Relaxed structures from a DFT study of interstitial C at the Lomer edge dislocation in C (Fd-3m)

They can include metastable forms and reference structures, such as a clean host or a free molecule. Learned potentials proposed many of the starting structures, and made any amorphous part.

The defect in the dipole's cell (C561, charge -2), relaxed in r2SCAN:
561
Lattice="12.608 -12.6352 -1.2587 12.6073 12.6352 1.2585 0 0 10.0687" pbc="T T T"
C 12.612 -11.273 0.001
C 13.984 -10.377 0.001
C 11.471 -10.338 0.001
C 12.91 -7.664 -0.002
C 15.45 -7.68 -0.001
C 7.973 -7.577 -0.004
C 10.435 -7.636 -0.003
C 11.686 -6.759 -0.003
C 14.193 -6.764 -0.003
C 16.76 -6.772 0
C 9.221 -6.746 -0.003
C 5.485 -4.233 -0.002
C 7.963 -4.233 -0.002
C 10.396 -4.132 -0.003
C 12.864 -4.062 -0.004
C 15.42 -4.016 -0.008
C 18.064 -3.968 -0.011
C 20.71 -4.035 0.041
C 6.723 -3.434 -0.002
C 4.316 -3.305 -0.001
C 9.132 -3.305 -0.003
C 11.551 -3.186 -0.004
C 14.055 -3.13 -0.008
C 16.652 -3.056 -0.02
C 19.474 -3.097 0.043
C 22.075 -3.11 0.018
C 5.923 -0.848 -0.001
C 7.517 -0.848 -0.002
C 0.994 -0.47 0.002
C 3.502 -0.543 0
C 9.933 -0.541 -0.003
C 12.426 -0.455 -0.005
C 14.962 -0.359 -0.01
C 23.684 -0.427 0.005
C 21.086 -0.332 0.007
C 13.982 -2.233 1.247
C 16.619 -2.171 1.232
C 15.141 -1.272 1.234
C 17.887 -1.262 1.237
C 15.857 1.48 1.231
C 18.22 1.653 1.247
C 12.472 -12.16 1.261
C 14.068 -9.481 1.259
C 11.561 -9.445 1.259
C 12.869 -8.561 1.258
C 15.416 -8.594 1.258
C 10.398 -8.506 1.258
C 6.724 -5.904 1.256
C 9.223 -5.898 1.256
C 11.687 -5.874 1.255
C 14.194 -5.854 1.255
C 19.348 -5.855 1.266
C 16.763 -5.842 1.257
C 5.472 -5.068 1.256
C 7.976 -5.07 1.256
C 10.434 -5.004 1.255
C 12.908 -4.961 1.254
C 15.452 -4.933 1.252
C 18.053 -4.898 1.258
C 6.723 -2.626 1.257
C 4.38 -2.438 1.258
C 9.065 -2.438 1.256
C 11.463 -2.292 1.254
C 22.112 -2.194 1.27
C 19.4 -2.144 1.298
C 5.638 -1.675 1.258
C 7.806 -1.675 1.257
C 3.321 -1.432 1.259
C 10.123 -1.431 1.255
C 12.593 -1.347 1.251
C 23.54 -1.313 1.265
C 20.915 -1.208 1.272
C 5.17 1.192 1.259
C 8.268 1.192 1.258
C 2.538 1.314 1.259
C 10.894 1.318 1.256
C 13.418 1.382 1.255
C 22.743 1.43 1.26
C 20.419 1.669 1.254
C 6.719 2.076 1.259
C 3.978 2.189 1.259
C 9.46 2.187 1.259
C 12.055 2.263 1.257
C 14.542 2.342 1.273
C 16.962 2.44 1.251
C 21.676 2.433 1.26
C 19.317 2.609 1.252
C 5.432 4.91 1.26
C 8.022 4.902 1.262
C 10.609 4.944 1.262
C 13.137 4.978 1.259
C 15.613 5.008 1.255
C 18.075 5.063 1.254
C 6.733 5.845 1.263
C 9.315 5.842 1.266
C 11.867 5.866 1.261
C 14.366 5.881 1.258
C 16.829 5.894 1.256
C 19.329 5.895 1.255
C 15.662 8.503 1.258
C 10.676 8.59 1.271
C 13.204 8.564 1.262
C 14.508 9.445 1.26
C 12.017 9.484 1.264
C 12.61 -11.273 2.519
C 13.983 -10.377 2.518
C 11.47 -10.338 2.518
C 12.911 -7.664 2.516
C 15.45 -7.68 2.517
C 7.974 -7.576 2.514
C 10.435 -7.635 2.516
C 11.686 -6.758 2.515
C 14.193 -6.764 2.515
C 16.759 -6.772 2.518
C 6.722 -6.739 2.514
C 9.221 -6.746 2.514
C 5.484 -4.232 2.515
C 7.964 -4.233 2.515
C 10.398 -4.133 2.514
C 12.868 -4.063 2.51
C 15.42 -4.021 2.508
C 18.038 -3.971 2.524
C 20.673 -3.996 2.54
C 6.724 -3.434 2.515
C 4.314 -3.304 2.516
C 9.134 -3.305 2.514
C 11.556 -3.187 2.512
C 14.065 -3.134 2.506
C 16.661 -3.077 2.504
C 22.036 -3.098 2.529
C 19.376 -3.029 2.546
C 5.923 -0.847 2.516
C 7.52 -0.848 2.516
C 0.989 -0.47 2.519
C 3.5 -0.543 2.518
C 9.942 -0.543 2.514
C 12.453 -0.463 2.511
C 14.992 -0.408 2.497
C 23.672 -0.426 2.521
C 17.635 -0.331 2.476
C 21.063 -0.321 2.523
C 5.002 0.314 2.517
C 8.439 0.314 2.516
C 2.397 0.429 2.518
C 11.041 0.432 2.513
C 13.57 0.49 2.507
C 22.563 0.542 2.521
C 16.072 0.577 2.482
C 18.523 0.841 2.507
C 20.129 0.839 2.512
C 6.721 3.001 2.519
C 4.044 3.095 2.518
C 9.397 3.091 2.518
C 11.975 3.158 2.516
C 14.462 3.219 2.517
C 16.907 3.308 2.507
C 21.741 3.298 2.517
C 19.323 3.424 2.511
C 5.412 3.976 2.519
C 8.036 3.971 2.52
C 10.638 4.034 2.52
C 13.171 4.089 2.521
C 15.642 4.141 2.513
C 18.084 4.228 2.512
C 20.566 4.223 2.513
C 16.832 6.741 2.515
C 9.322 6.761 2.534
C 11.872 6.771 2.523
C 14.371 6.762 2.517
C 15.622 7.633 2.516
C 8.063 7.693 2.541
C 10.629 7.68 2.528
C 13.155 7.669 2.52
C 14.595 10.339 2.518
C 12.093 10.381 2.522
C 13.459 11.277 2.52
C 12.471 -12.161 3.777
C 14.068 -9.481 3.776
C 11.559 -9.445 3.776
C 12.868 -8.562 3.775
C 15.416 -8.594 3.776
C 10.397 -8.508 3.775
C 6.723 -5.904 3.773
C 9.222 -5.898 3.773
C 11.687 -5.874 3.772
C 14.193 -5.855 3.772
C 16.76 -5.842 3.779
C 19.341 -5.846 3.784
C 5.472 -5.068 3.773
C 7.975 -5.07 3.773
C 10.434 -5.004 3.772
C 12.908 -4.962 3.77
C 15.449 -4.934 3.772
C 18.046 -4.895 3.785
C 6.723 -2.625 3.774
C 4.38 -2.438 3.775
C 9.066 -2.438 3.773
C 11.463 -2.294 3.77
C 13.974 -2.242 3.765
C 16.583 -2.174 3.763
C 22.096 -2.19 3.784
C 19.366 -2.084 3.798
C 5.638 -1.675 3.774
C 7.807 -1.675 3.774
C 3.319 -1.432 3.776
C 10.124 -1.432 3.772
C 12.595 -1.352 3.768
C 15.128 -1.29 3.76
C 23.532 -1.311 3.78
C 17.76 -1.177 3.762
C 20.896 -1.199 3.785
C 5.17 1.192 3.776
C 8.271 1.191 3.775
C 2.537 1.314 3.776
C 10.9 1.315 3.772
C 13.43 1.374 3.766
C 22.74 1.429 3.778
C 15.896 1.454 3.752
C 18.231 1.67 3.767
C 20.409 1.662 3.775
C 6.72 2.077 3.777
C 3.978 2.189 3.776
C 9.463 2.186 3.775
C 12.061 2.262 3.772
C 14.561 2.32 3.764
C 16.971 2.444 3.764
C 21.672 2.429 3.776
C 19.323 2.615 3.771
C 5.431 4.91 3.779
C 8.021 4.903 3.781
C 10.609 4.944 3.781
C 13.135 4.98 3.776
C 15.613 5.01 3.771
C 18.076 5.064 3.771
C 6.73 5.847 3.782
C 9.314 5.842 3.785
C 11.866 5.868 3.78
C 14.365 5.882 3.774
C 16.829 5.895 3.773
C 15.659 8.504 3.775
C 10.658 8.597 3.784
C 13.197 8.566 3.778
C 14.503 9.446 3.777
C 12.003 9.486 3.78
C 12.61 -11.273 5.035
C 13.983 -10.377 5.034
C 11.469 -10.339 5.035
C 12.91 -7.664 5.033
C 15.45 -7.68 5.035
C 7.973 -7.576 5.032
C 10.434 -7.636 5.032
C 11.686 -6.759 5.031
C 14.191 -6.765 5.032
C 16.758 -6.77 5.037
C 9.221 -6.746 5.032
C 5.484 -4.232 5.032
C 7.963 -4.233 5.032
C 10.396 -4.133 5.03
C 12.863 -4.065 5.028
C 15.413 -4.021 5.029
C 20.669 -3.982 5.047
C 6.723 -3.434 5.032
C 4.314 -3.304 5.033
C 9.132 -3.305 5.031
C 11.552 -3.187 5.029
C 14.056 -3.137 5.027
C 16.644 -3.068 5.032
C 22.036 -3.095 5.042
C 5.923 -0.847 5.033
C 7.52 -0.848 5.032
C 0.988 -0.471 5.035
C 3.5 -0.543 5.034
C 9.941 -0.543 5.031
C 12.448 -0.464 5.026
C 14.972 -0.404 5.018
C 23.67 -0.426 5.038
C 17.564 -0.291 5.016
C 21.057 -0.325 5.044
C 5.002 0.314 5.034
C 8.439 0.313 5.032
C 2.397 0.428 5.035
C 11.04 0.431 5.029
C 13.566 0.488 5.024
C 22.56 0.54 5.038
C 16.058 0.583 5.008
C 20.118 0.832 5.037
C 18.504 0.851 5.032
C 6.721 3.001 5.036
C 4.044 3.095 5.035
C 9.398 3.09 5.035
C 11.978 3.156 5.031
C 14.472 3.211 5.023
C 16.906 3.312 5.024
C 21.738 3.295 5.034
C 19.325 3.425 5.031
C 5.411 3.977 5.037
C 8.036 3.971 5.037
C 10.64 4.033 5.035
C 13.175 4.084 5.028
C 15.644 4.142 5.026
C 18.085 4.229 5.029
C 20.566 4.223 5.032
C 16.831 6.741 5.031
C 9.313 6.773 5.043
C 11.867 6.775 5.036
C 14.369 6.763 5.033
C 15.621 7.634 5.033
C 8.041 7.719 5.049
C 10.621 7.687 5.04
C 13.152 7.67 5.035
C 14.592 10.339 5.035
C 12.085 10.382 5.038
C 13.456 11.277 5.036
C 18.031 -3.951 5.051
C 19.362 -2.989 5.066
C 12.473 -12.162 6.294
C 14.067 -9.482 6.293
C 11.559 -9.446 6.293
C 12.867 -8.562 6.292
C 15.415 -8.595 6.293
C 10.396 -8.508 6.29
C 6.723 -5.904 6.29
C 9.222 -5.898 6.29
C 11.685 -5.875 6.289
C 14.191 -5.856 6.29
C 16.76 -5.838 6.298
C 19.345 -5.845 6.299
C 5.471 -5.069 6.29
C 7.975 -5.07 6.29
C 10.433 -5.004 6.289
C 12.905 -4.962 6.289
C 15.445 -4.934 6.29
C 18.05 -4.884 6.306
C 6.722 -2.626 6.291
C 4.38 -2.438 6.292
C 9.063 -2.439 6.29
C 11.455 -2.293 6.287
C 13.953 -2.239 6.284
C 16.538 -2.154 6.284
C 22.116 -2.193 6.3
C 19.439 -2.086 6.347
C 5.637 -1.675 6.291
C 7.805 -1.676 6.291
C 3.32 -1.432 6.293
C 10.12 -1.431 6.289
C 12.584 -1.35 6.286
C 15.095 -1.284 6.283
C 23.539 -1.314 6.296
C 20.91 -1.214 6.308
C 17.622 -1.1 6.287
C 5.17 1.192 6.293
C 8.27 1.191 6.292
C 2.537 1.314 6.293
C 10.897 1.316 6.289
C 13.42 1.379 6.283
C 22.738 1.426 6.296
C 15.865 1.48 6.269
C 18.217 1.685 6.289
C 20.402 1.653 6.298
C 6.72 2.077 6.293
C 3.978 2.189 6.293
C 9.462 2.186 6.292
C 12.058 2.263 6.287
C 14.551 2.329 6.275
C 21.667 2.424 6.294
C 16.959 2.455 6.281
C 19.319 2.615 6.292
C 5.431 4.912 6.296
C 8.021 4.905 6.296
C 10.608 4.945 6.293
C 13.136 4.979 6.287
C 15.612 5.009 6.288
C 18.075 5.064 6.289
C 9.313 5.845 6.296
C 6.729 5.851 6.298
C 11.865 5.868 6.291
C 14.365 5.882 6.289
C 16.829 5.895 6.289
C 19.329 5.896 6.29
C 15.659 8.503 6.291
C 10.658 8.598 6.297
C 13.196 8.566 6.293
C 14.502 9.446 6.293
C 12.003 9.487 6.295
C 12.91 -7.664 7.55
C 7.972 -7.577 7.549
C 10.434 -7.636 7.549
C 11.685 -6.759 7.549
C 14.192 -6.764 7.55
C 9.221 -6.747 7.549
C 5.484 -4.233 7.549
C 7.962 -4.234 7.549
C 10.394 -4.133 7.548
C 12.859 -4.063 7.546
C 15.408 -4.02 7.543
C 6.723 -3.435 7.549
C 4.315 -3.305 7.55
C 9.13 -3.306 7.548
C 11.547 -3.187 7.547
C 14.045 -3.132 7.546
C 16.619 -3.053 7.549
C 7.518 -0.848 7.549
C 9.936 -0.542 7.548
C 12.435 -0.459 7.545
C 14.938 -0.387 7.538
C 17.381 -0.185 7.499
C 8.437 0.313 7.55
C 11.035 0.432 7.547
C 13.552 0.493 7.542
C 16.014 0.62 7.519
C 18.467 0.85 7.545
C 11.973 3.159 7.547
C 14.459 3.222 7.538
C 16.903 3.311 7.548
C 21.738 3.295 7.549
C 13.17 4.089 7.541
C 15.64 4.143 7.546
C 18.082 4.229 7.547
C 16.831 6.741 7.548
C 14.37 6.762 7.549
C 15.622 7.633 7.549
C 12.611 -11.274 7.552
C 13.983 -10.378 7.552
C 11.469 -10.34 7.552
C 15.45 -7.68 7.551
C 16.759 -6.771 7.553
C 20.702 -4.016 7.551
C 18.054 -3.947 7.573
C 22.075 -3.105 7.557
C 19.463 -3.049 7.574
C 5.923 -0.848 7.55
C 0.993 -0.471 7.552
C 3.501 -0.543 7.551
C 23.681 -0.428 7.555
C 21.075 -0.343 7.565
C 5.001 0.313 7.551
C 2.398 0.428 7.552
C 22.562 0.533 7.555
C 20.1 0.804 7.555
C 6.721 3.002 7.552
C 4.044 3.095 7.552
C 9.396 3.091 7.551
C 19.32 3.422 7.551
C 5.411 3.977 7.553
C 8.036 3.971 7.553
C 10.638 4.034 7.55
C 20.564 4.221 7.55
C 9.318 6.769 7.552
C 11.872 6.772 7.55
C 8.055 7.709 7.556
C 10.628 7.682 7.553
C 13.155 7.669 7.551
C 14.594 10.339 7.551
C 12.093 10.381 7.553
C 13.459 11.276 7.552
C 17.457 -1.058 8.705
C 12.475 -12.162 8.813
C 14.068 -9.482 8.81
C 11.559 -9.446 8.809
C 12.868 -8.562 8.809
C 15.416 -8.595 8.81
C 10.397 -8.508 8.807
C 6.723 -5.904 8.807
C 9.222 -5.898 8.807
C 11.686 -5.874 8.807
C 14.193 -5.854 8.807
C 19.35 -5.853 8.814
C 16.763 -5.841 8.81
C 5.472 -5.069 8.808
C 7.975 -5.07 8.807
C 10.433 -5.004 8.807
C 12.907 -4.961 8.806
C 15.45 -4.932 8.805
C 18.057 -4.896 8.813
C 6.722 -2.626 8.808
C 4.382 -2.439 8.809
C 9.061 -2.439 8.807
C 11.449 -2.291 8.805
C 13.934 -2.227 8.804
C 22.205 -2.199 8.822
C 16.46 -2.134 8.792
C 5.638 -1.676 8.809
C 7.804 -1.676 8.808
C 3.323 -1.433 8.81
C 10.116 -1.431 8.807
C 12.572 -1.347 8.805
C 15.071 -1.277 8.804
C 21.034 -1.272 8.829
C 23.572 -1.323 8.815
C 5.17 1.192 8.81
C 8.267 1.192 8.809
C 2.538 1.314 8.81
C 10.891 1.318 8.807
C 13.413 1.384 8.802
C 22.738 1.425 8.81
C 15.841 1.495 8.813
C 18.212 1.652 8.815
C 20.404 1.656 8.803
C 6.719 2.076 8.81
C 3.977 2.189 8.81
C 9.459 2.187 8.809
C 12.052 2.264 8.806
C 14.537 2.345 8.786
C 16.955 2.443 8.808
C 21.668 2.425 8.802
C 19.312 2.606 8.807
C 5.432 4.911 8.812
C 8.022 4.903 8.812
C 10.609 4.945 8.81
C 13.137 4.978 8.807
C 15.612 5.008 8.807
C 18.074 5.064 8.807
C 6.732 5.848 8.814
C 9.314 5.844 8.813
C 11.867 5.867 8.81
C 14.366 5.881 8.808
C 16.829 5.894 8.807
C 19.328 5.895 8.807
C 15.661 8.503 8.809
C 10.675 8.591 8.811
C 13.204 8.564 8.81
C 14.507 9.445 8.81
C 12.017 9.484 8.812
C 19.698 -2.226 8.858
C 18.816 -1.176 8.917
C 18.091 -0.559 9.98
C 5.002 0.313 10.069
C 8.434 0.314 10.067
C 2.398 0.428 10.07
C 11.027 0.433 10.066
C 13.537 0.488 10.062
C 22.567 0.535 10.074
C 15.924 0.708 10.061
C 18.543 0.828 10.073
C 20.147 0.848 10.066
C 6.721 3.001 10.069
C 4.044 3.094 10.069
C 9.396 3.091 10.069
C 11.974 3.158 10.067
C 14.465 3.217 10.065
C 16.905 3.307 10.064
C 21.738 3.295 10.064
C 19.32 3.421 10.064
C 5.412 3.976 10.07
C 8.036 3.971 10.07
C 10.638 4.035 10.069
C 13.173 4.086 10.067
C 15.642 4.14 10.065
C 18.082 4.227 10.064
C 20.564 4.22 10.065
C 16.832 6.74 10.066
C 9.321 6.765 10.075
C 11.873 6.771 10.071
C 14.371 6.762 10.068
C 15.623 7.633 10.067
C 8.061 7.698 10.081
C 10.631 7.682 10.074
C 13.156 7.669 10.07
C 14.601 10.339 10.069
C 12.117 10.381 10.072
C 13.468 11.274 10.07
